At the HSE03 level, rhombohedral Ga₂InLuO₆ (R3) (on the lattice of ScInGa2O6) shows a calculated E_g (direct) of 4.016 eV.